First-principles data

At the r2SCAN+D3(BJ) level, Ta2VSi2Ge (Cmmm) shows a density of states within about 0.2 eV of the Fermi level of 0.484 states/eV per atom. According to r2SCAN, ZrHfMo (I4mm) (on the lattice of ZrNbMo) has a density of states within about 0.2 eV of the Fermi level of 1.366 states/eV per atom, a mean Fermi velocity of 3.344 10⁵ m/s, a Drude plasma energy (mean over directions) of 5.462 eV, a Drude plasma energy (in the basal plane) of 6.059 eV, a Drude plasma energy (along c) of 4.009 eV and a resistivity times mean free path, ρλ (mean over directions) of 6.736 10⁻¹⁶ Ω m². At the PBEsol level, intermetallic CaY2Cu (P4/mmm) shows a density of states within about 0.2 eV of the Fermi level of 1.273 states/eV per atom, a mean Fermi velocity of 2.187 10⁵ m/s, a shear modulus (Hill average) of 20.16 GPa, a Young's modulus (Hill average) of 51.93 GPa, an elastic constant C11 of 78.01 GPa and an elastic constant C12 of 21.68 GPa. According to LDA, nickel monoaluminide (Pmmn) has a density of states within about 0.2 eV of the Fermi level of 0.472 states/eV per atom and a mean Fermi velocity of 5.175 10⁵ m/s. According to r2SCAN, the titanium silver antimonide TiAg2Sb (P4/mmm) (on the lattice of TiCu2Sb) has a density of states within about 0.2 eV of the Fermi level of 0.425 states/eV per atom, a mean Fermi velocity of 4.707 10⁵ m/s, a Drude plasma energy (mean over directions) of 4.292 eV, a Drude plasma energy (in the basal plane) of 4.619 eV, a Drude plasma energy (along c) of 3.550 eV and a resistivity times mean free path, ρλ (mean over directions) of 13.84 10⁻¹⁶ Ω m². According to LDA, intermetallic AgIr2Cu (P4/mmm) has a density of states within about 0.2 eV of the Fermi level of 1.477 states/eV per atom and a mean Fermi velocity of 3.217 10⁵ m/s. At the r2SCAN level, Cu3Au-type Pt3Sn (-1% biaxial strain in the (001) plane) shows a density of states within about 0.2 eV of the Fermi level of 0.282 states/eV per atom, a mean Fermi velocity of 3.312 10⁵ m/s, an energy relative to the unstrained cell of 2.549 meV/atom and a mean in-plane stress, positive in tension of -2.601 GPa. According to vdW-DF-cx, intermetallic Mo4Pt3Rh (Cmm2) has a density of states within about 0.2 eV of the Fermi level of 0.609 states/eV per atom. According to LDA, intermetallic AgCuZn2 (P63/mmc) (on the lattice of MgCuZn2) has a density of states within about 0.2 eV of the Fermi level of 0.360 states/eV per atom. According to LDA, BaNiPF (P4/nmm) has a density of states within about 0.2 eV of the Fermi level of 0.419 states/eV per atom. At the LDA level, Pd3Cu5 (Cmmm) (+2.4% uniaxial strain along [001], other dimensions held) shows a density of states within about 0.2 eV of the Fermi level of 0.414 states/eV per atom. At the r2SCAN level, Zn4S2SeTe (P4mm) shows a density of states within about 0.2 eV of the Fermi level of 0.102 states/eV per atom. According to LDA, the zirconium tin selenide ZrSn2Se6 (C2/m) has a density of states within about 0.2 eV of the Fermi level of 0.154 states/eV per atom. According to PBEsol, the lanthanum osmium hydride LaOsH6 (R-3m) has a density of states within about 0.2 eV of the Fermi level of 0.299 states/eV per atom, a spin polarisation near the Fermi level of -17.82 %, a shear modulus (Hill average) of 15.31 GPa, a Young's modulus (Hill average) of 42.48 GPa, an elastic constant C11 of 142.9 GPa and an elastic constant C12 of 47.35 GPa. At the optB86b-vdW level, intermetallic YPdAg4 (R3m) shows a density of states within about 0.2 eV of the Fermi level of 0.543 states/eV per atom. According to optB86b-vdW, intermetallic Fe2Pd (Fd-3m) has a density of states within about 0.2 eV of the Fermi level of 0.768 states/eV per atom, a spin polarisation near the Fermi level of -12.66 % and a largest spin moment on one atom of 2.264 μB. According to r2SCAN, the barium calcium copper silicide BaCaCu4Si4 (Cmmm) has a density of states within about 0.2 eV of the Fermi level of 0.358 states/eV per atom. According to rSCAN, Sc3Se2S (Immm) (+1% uniaxial strain along [001]) has a density of states within about 0.2 eV of the Fermi level of 0.517 states/eV per atom. At the HSE06 level, intermetallic HfCu (P4/nmm) shows a density of states within about 0.2 eV of the Fermi level of 0.445 states/eV per atom, a mean Fermi velocity of 5.238 10⁵ m/s, a shear modulus (Hill average) of 60.19 GPa, a Young's modulus (Hill average) of 155.8 GPa, an elastic constant C11 of 191.3 GPa and an elastic constant C12 of 79.47 GPa. At the r2SCAN+D3(BJ) level, intermetallic Ca2LaLu (P4mm) shows a density of states within about 0.2 eV of the Fermi level of 1.185 states/eV per atom and a mean Fermi velocity of 1.678 10⁵ m/s. At the PBEsol level, intermetallic Ti2AuAg3 (P4mm) shows a density of states within about 0.2 eV of the Fermi level of 0.589 states/eV per atom, a spin polarisation near the Fermi level of 23.49 %, an elastic constant C11 of 152.4 GPa, an elastic constant C12 of 163.2 GPa, an elastic constant C13 of 104.8 GPa and an elastic constant C33 of 235.6 GPa. At the r2SCAN level, intermetallic Ti2Rh (I4/mmm) (-2.4% biaxial strain in the (001) plane) (remark: doubtful: the average over energy may be far from the value at the Fermi level itself, and can even change the other way) shows a density of states within about 0.2 eV of the Fermi level of 0.415 states/eV per atom. At the PBEsol level, Ga3InNAs3 (Pmm2) shows a density of states within about 0.2 eV of the Fermi level of 0.055 states/eV per atom, a shear modulus (Hill average) of 38.82 GPa, a Young's modulus (Hill average) of 100.0 GPa, a Poisson's ratio (Hill average) of 0.289, a Vickers hardness (empirical estimate) of 5.861 GPa and a longitudinal speed of sound in a polycrystal of 4.786 km/s. At the PBEsol level, intermetallic AgZrZn2 (Amm2) (on the lattice of MgZrZn2) shows a density of states within about 0.2 eV of the Fermi level of 0.613 states/eV per atom, a mean Fermi velocity of 3.801 10⁵ m/s, a Drude plasma energy (mean over directions) of 3.835 eV and a resistivity times mean free path, ρλ (mean over directions) of 14.82 10⁻¹⁶ Ω m². At the r2SCAN level, intermetallic MoAl3 (P63/mmc) (on the lattice of TiAl3) shows a density of states within about 0.2 eV of the Fermi level of 0.769 states/eV per atom. At the r2SCAN level, intermetallic Ru2Co2Ni (P2/m) (-3% biaxial strain in the (001) plane, other dimensions held) shows a density of states within about 0.2 eV of the Fermi level of 1.011 states/eV per atom, a spin polarisation near the Fermi level of -25.15 %, a largest spin moment on one atom of 2.017 μB, an energy relative to the unstrained cell of 45.85 meV/atom and a mean in-plane stress, positive in tension of -21.69 GPa. At the r2SCAN level, intermetallic RuCu2 (P-3m1) shows a density of states within about 0.2 eV of the Fermi level of 0.781 states/eV per atom, a mean Fermi velocity of 4.531 10⁵ m/s, a Drude plasma energy (mean over directions) of 6.864 eV, a Drude plasma energy (in the basal plane) of 7.446 eV, a Drude plasma energy (along c) of 5.519 eV and a resistivity times mean free path, ρλ (mean over directions) of 6.340 10⁻¹⁶ Ω m². According to LDA, intermetallic TaMnIr2 (I-4m2) (remark: not the ground state) has a density of states within about 0.2 eV of the Fermi level of 0.878 states/eV per atom, a mean Fermi velocity of 2.884 10⁵ m/s, a spin polarisation near the Fermi level of 11.94 % and a largest spin moment on one atom of 2.337 μB. At the PBEsol+D3(BJ)+U level, BaZn2GaSi (I4mm) shows a density of states within about 0.2 eV of the Fermi level of 0.307 states/eV per atom. At the r2SCAN+rVV10 level, Sr2Ni2Ru2Si3Ge (C2) (+1.5% biaxial strain in the (001) plane, other dimensions held) shows a density of states within about 0.2 eV of the Fermi level of 0.368 states/eV per atom, an energy relative to the unstrained cell of 5.176 meV/atom and a mean in-plane stress, positive in tension of 3.025 GPa. According to TM, intermetallic VRh (Cmmm) (+4.5% biaxial strain in the (100) plane, other dimensions held) has a density of states within about 0.2 eV of the Fermi level of 0.747 states/eV per atom, a mean Fermi velocity of 2.446 10⁵ m/s, an energy relative to the unstrained cell of 81.86 meV/atom and a mean in-plane stress, positive in tension of 19.91 GPa. At the HSE06 level, Ga4AlN4As (I-4m2) (at 10 GPa) shows a density of states within about 0.2 eV of the Fermi level of 0.045 states/eV per atom.